formula  space group  system  functional  average nearest-neighbor distance [angstrom]  film thickness (nucleus to nucleus) [angstrom]  shortest nearest-neighbor distance [angstrom]
monoclinic Co₂V₂O₇ (cobalt pyrovanadate)  C2/m, No. 12  (110) surface, film 9.8 angstroms in thickness  HSE06  1.757  9.430  1.676
tetragonal Sc₅In₂Al  I4/mmm, No. 139  (100) surface, film 6.7 angstroms in thickness  r2SCAN  3.010  4.657  2.858